Computed values

C6H12S2 in P-1, at 1.5 GPa by GW (G0W0@HSE06) => calculated band gap 5.04 eV
Sc2In2P3F3 in C2, +1.5% uniaxial strain along [010] by GGA-PBEsol => hole mass (harmonic mean over directions) 1.199 m_e, energy relative to the unstrained cell 0.448 meV/atom, uniaxial stress, positive in tension 0.547 GPa